We ran DFT-PBEsol on the (100) surface of Pd2Au8Ag [C2/m] (14.0 Å film) and found that its E_surf is 1.56 J/m2.
When PdWP2 (11-20) [P6_3/mmc, no. 194] (d_slab = 8.5 Å) is calculated with DFT-PBEsol, the work function φ is 4.83 eV.
When Nb2PtSi2 [P4/mbm, no. 127] is calculated with HSEsol, the N(E) within ~0.4 eV of EF is 0.417 states/eV per atom.
We ran PBEsol+DMFT on a neutral F interstitial in MgNi2O4 [C2/m] (28-atom cell) and found that its largest long-lived d-shell local moment in the paramagnetic state is 1.649 Bohr magnetons and its maximum instantaneous local moment of a d shell is 1.755 Bohr magnetons.